compound & space group & case & method & result \\
\hline
L12 VPd$_{3}$ & - & (001) in-plane biaxial strain of +1%, no out-of-plane cell relaxation & WC & average DOS within approximately ±0.2 eV of the Fermi level 1.236 states/eV per atom; spin polarization around the Fermi energy 87.80 %; largest on-site spin moment 1.380 Bohr magnetons \\
Lu$_{4}$ZrAg$_{5}$ & P4/mmm & in the Sc$_{4}$ZrAg$_{5}$ lattice & r2SCAN & average DOS within approximately ±0.2 eV of the Fermi level 0.702 states/eV per atom; isotropic shear modulus μ (Hill approximation) 36.41 GPa; Young's modulus (Voigt–Reuss–Hill average) 99.46 GPa; C11 152.1 GPa; C12 109.7 GPa; C13 110.0 GPa \\